DFT results

Q: What does r2SCAN give for a substitutional Be impurity at the Cu site (BeCu) in delafossite LaCuO2 [R-3m] (12.5% Be)?
A: The cell parameter a is 3.879 Å, the c-axis lattice parameter is 16.53 Å, the average nearest-neighbor distance at the 2-coordinate dopant site is 1.455 Å and the lattice volume change on a per-atom basis is -0.805 %.

Q: What does r2SCAN give for N substituting for O in La5Si3O [P63/mcm] (1 in 4)?
A: The cell parameter a is 8.946 Å, the c-axis lattice parameter is 6.756 Å, the average nearest-neighbor distance at the 6-coordinate dopant site is 2.614 Å and the lattice volume change on a per-atom basis is 0.463 %.

Task: estimate the r2SCAN result for a substitutional Nb impurity at the Ta site (NbTa) in lanthanum tantalum oxide LaTa4O12 [Im-3m] (1 in 8).
Answer: cell parameter a 7.881 Å, average nearest-neighbor distance at the 6-coordinate dopant site 1.973 Å and lattice volume change on a per-atom basis 0.032 %

Task: estimate the r2SCAN result for the titanium zinc indium nitride Ti4ZnInN2 [P-6m2].
Answer: cell parameter a 3.043 Å and c-axis lattice parameter 13.62 Å

Q: What does r2SCAN give for a substitutional Bi impurity at the Te site (BiTe) in Al1 Cd1 Sb1 Te1 [R3m] (1 in 7)?
A: The cell parameter a is 4.453 Å, the c-axis lattice parameter is 22.44 Å, the average nearest-neighbor distance at the 4-coordinate dopant site is 2.797 Å and the lattice volume change on a per-atom basis is 0.421 %.

Task: estimate the r2SCAN+D3(BJ) result for S substituting for Te in Nb2Te [P4/nmm] (1 in 8).
Answer: cell parameter a 3.450 Å, c-axis lattice parameter 10.62 Å, average nearest-neighbor distance at the 5-coordinate dopant site 2.553 Å and lattice volume change on a per-atom basis -1.215 %

Task: estimate the r2SCAN+rVV10 result for a substitutional Mg impurity at the Ti site (MgTi) in zirconium titanium selenide ZrTiSe4 [P2/m] (1 in 4).
Answer: cell parameter a 6.034 Å, b-axis length 3.712 Å, c-axis lattice parameter 6.385 Å, average nearest-neighbor distance at the 6-coordinate dopant site 2.711 Å and lattice volume change on a per-atom basis 0.004 %

Task: estimate the r2SCAN result for a substitutional Zn impurity at the In site (ZnIn) (site 2 of 3) in indium gallium nitride InGaN2 [Amm2] (1 in 8).
Answer: cell parameter a 3.310 Å, b-axis length 13.38 Å, c-axis lattice parameter 9.476 Å, average nearest-neighbor distance at the 4-coordinate dopant site 2.029 Å and lattice volume change on a per-atom basis -1.627 %